Computed values

Task: estimate the SCAN result for Al5P2As2Sb in Cm (remark: doubtful: it includes the strain energy of another functional's geometry).
Answer: formation energy -0.5 eV/atom

Task: estimate the HSE12 result for the (1 1 0) PdHg surface in No. 198 (11.0 Å film).
Answer: density of states within about 0.2 eV of the Fermi level 0.266 states/eV per atom

Task: estimate the r²SCAN+D3(BJ) result for the (11-20) In2Ga2P3As surface in No. 156 (4.0 Å film).
Answer: ionization energy 5.8 eV

Task: estimate the HSE06 hybrid DFT result for Al_Mg (11-fold site) in Mg9Si5 in No. 176 (1 in 18).
Answer: substitution energy 1.0 eV

Q: What does r²SCAN+D4 give for O_N (site 3 of 3) in B3N2P in No. 21 (1 in 8)?
A: The substitution energy is -0.5 eV.

Task: estimate the HSE06 hybrid DFT result for the (0 1 0) BiInSe3 surface in No. 62 (8.2 Å film).
Answer: surface energy 0.2 J/m2

Q: What does MS0 give for B substituting for Ge in clinopyroxene MgGeO3 in C2/c (25% B)?
A: The net spin moment of the cell is 1 μB and the largest spin moment on one atom is 0.680 μB.

Q: What does r²SCAN+D3(BJ)-ATM+SOC give for neutral La_Rh in LaRhPF in No. 129 (32-atom cell, from the pure elements) (remark: doubtful: it includes the strain energy of another functional's geometry)?
A: The formation energy is 2.9 eV.

Task: estimate the BLYP result for Ni substituting for In in rock-salt InP in Fm-3m (1 in 16).
Answer: density of states within about 0.4 eV of the Fermi level 0.471 states/eV per atom

Task: estimate the r2SCAN meta-GGA result for Hf_Zr in ZrIr3B4 in No. 176 (25% Hf).
Answer: lattice constant a 7.585 Å, lattice constant c 3.522 Å, mean distance from the doped site to its 18 nearest neighbours 2.788 Å and change in volume per atom -0.222 %

Q: What does BEEF-vdW give for the (1 0 0) Cs2HgClBr3 surface in No. 71 (10.9 Å film)?
A: The electron affinity is 4.0 eV.

Q: What does GGA-PBEsol give for AgBiSTe in No. 129?
A: The lowest optical phonon at the zone centre (negative if imaginary) is 16.14 cm⁻¹.

Task: estimate the GGA-PBEsol result for In2GaTe2Se in No. 107.
Answer: density of states within about 0.4 eV of the Fermi level 0.429 states/eV per atom

Q: What does r²SCAN+rVV10 give for neutral Ti_Al in TiMn2Al in No. 123 (32-atom cell, from the pure elements) (remark: doubtful: it includes the strain energy of another functional's geometry)?
A: The formation energy is 0.9 eV.

Q: What does GGA-PBEsol give for the (0 1 0) Hg3SSe2 surface in No. 9 (19.3 Å film)?
A: The surface energy is 0.2 J/m2.

Task: estimate the vdW-DF2 result for Sn substituting for Co in L12 TaCo3 in Pm-3m (1 in 24).
Answer: substitution energy 1.6 eV

Task: estimate the r²SCAN+SOC result for neutral V_Se (3-fold site) in Chevrel-phase Mo6BiSe8 (30-atom cell).
Answer: density of states within about 0.4 eV of the Fermi level 0.474 states/eV per atom

Q: What does HSE06 hybrid DFT give for the (11-20) surface of Ba2AuN in R-3m (14.0 Å film)?
A: The surface energy is 0.4 J/m2.

Q: What does GGA-PBEsol give for ordered Cd0.5Hg0.5Te in No. 31?
A: The energy of mixing from CdTe and HgTe in the P42/mnm structure is 4.436 meV/atom.

Task: estimate the r2SCAN meta-GGA result for neutral Cd_Zn in Mg2CdZnTe4 in No. 38 (48-atom cell, from the pure elements).
Answer: formation energy -0.1 eV

Q: What does r²SCAN+rVV10 give for Ca2MgNi2 in Immm?
A: The formation energy is -0.1 eV/atom.

Q: What does HSEsol give for W_Zn in chalcopyrite ZnSnAs2 (25% W)?
A: The calculated gap between filled and empty levels is 0.174 eV.

Q: What does r2SCAN meta-GGA give for the (0 1 0) ScAgTe2O8 surface in No. 65 (7.1 Å film) (remark: doubtful: the gap is so narrow that the bands may be crossed or inverted)?
A: The calculated band gap is 0.1 eV.

Task: estimate the AM05 result for Re_Zr (12-fold site) in Zr5Te4 in No. 87 (1 in 15).
Answer: density of states within about 0.4 eV of the Fermi level 0.637 states/eV per atom

Task: estimate the GGA-PBEsol result for TaPt2 in Pnma.
Answer: bulk modulus 279 GPa

Task: estimate the GGA-PBEsol result for Fe_Co (site 2 of 2) in Co2Pt4AuCu in No. 99 (12.5% Fe).
Answer: lattice constant a 2.723 Å, lattice constant c 14.93 Å, mean distance from the doped site to its 12 nearest neighbours 2.651 Å and change in volume per atom 0.223 %

Q: What does r²SCAN+SOC give for a sheet of ZrSnS4 in No. 8 (1 layer)?
A: The calculated band gap is 0.7 eV.

Q: What does PET-OMat-S (machine-learned potential) give for Mn_Co in CoNi2Cu2 in No. 164 (1 in 7)?
A: The substitution energy is -0.1 eV.

Task: estimate the MS-PBEl result for Ca_Pt in PtTe2 in No. 164 (1 in 18).
Answer: density of states within about 0.4 eV of the Fermi level 0.355 states/eV per atom

Task: estimate the GGA-PBEsol result for Ca2Cu3O5 in No. 65.
Answer: formation energy -1.6 eV/atom

Task: estimate the HSE06 hybrid DFT result for Cd_Ga in La5Ga2 in No. 15 (1 in 8).
Answer: substitution energy 0.7 eV

Task: estimate the r2SCAN meta-GGA result for the (100) surface of Ni6SnTeSe in I4mm (7.4 Å film).
Answer: mean distance to the nearest neighbour 2.405 Å, distance between the film's outermost nuclei 6.672 Å and shortest distance between two atoms 2.254 Å